Calculated properties

Formula  Symmetry  System  Method  Isotropic ¹⁷O hyperfine coupling a [MHz]  Axial ¹⁷O hyperfine coupling b (A∥ = a + 2b) [MHz]  Net spin on the atom (in its Voronoi cell) [electrons]  Net s spin on the atom (in its PAW sphere) [electrons]  Net p spin on the atom (in its PAW sphere) [electrons]
monoclinic HfO2  P21/c  Sr on Hf's site next to Ta on Hf's site, charge -2, spin 1/2, about C1 symmetry, nucleus: O with 1 Hf at 1.98 Å, 1 Ta at 2.00 Å and 1 Sr at 2.43 Å, 2.0 Å from the atom with the most spin  HSE06 hybrid DFT  5.58  -3.79  0.041  -0.001  0.002